Computed values

AgCd2GaSe4 (space group I-42m, No. 121) was studied in PBEsol, where its bulk modulus equals 56 GPa.
Po3SeS5 (space group P1, No. 1) was studied in PET-MAD-S 1.6+D3(BJ) (machine-learned potential), where its bulk modulus equals 27 GPa.
Sc2InAlN4 (space group Cmmm, No. 65) was studied in LDA, where its bulk modulus equals 224 GPa.
InGaAl2N4 (space group Cm, No. 8) was studied in PET-OMAD-S (machine-learned potential), where its bulk modulus equals 174 GPa.